## CaMn₄O₈ in C2/m
r2SCAN+U results
effective hole mass along a direction 7° from the a axis: 0.94 m_e
m_h* (∥ b): 2.5 m_e
m_h at 7° to the (001) plane normal: 7.5 m_e

## TlSnAsF₆ in P3
r2SCAN+rVV10 results
valence-band hole effective mass within the ab plane: 13 m_e
hole eff. mass (c direction): 2.0 m_e

## La₄PtN₂Te₂ in C2/m
r2SCAN+rVV10 results
effective hole mass along a direction 6° from the a axis: 0.45 m_e
m_h* (∥ b): 1.4 m_e
m_h at 6° to the (001) plane normal: 1.9 m_e

## C₂₂H₂₈I₄N₄O₂PtS₂ in P-1
r2SCAN+rVV10 results
effective mass of holes at an angle of 11° to [110]: 0.74 m_e
effective mass of holes at an angle of 5° to [1−10]: 4.9 m_e

## AgPbCuO₄ in Imma
r²SCAN results
m_h* along a: 0.86 m_e
hole eff. mass (c direction): 1.8 m_e
m_h* (∥ b): 7.6 m_e

## TlRh(CO₃)₂ in R-3
r²SCAN results
valence-band hole effective mass within the ab plane: 1.6 m_e
hole eff. mass (c direction): 2.0 m_e

## Fr₂KGa₉ in I-4m2
r²SCAN results
valence-band hole effective mass within the ab plane: 0.18 m_e
hole eff. mass (c direction): 0.94 m_e

## CdCrF₅ in C2/c
r2SCAN+U results
m_h* along a: 32 m_e
m_h* (∥ b): 43 m_e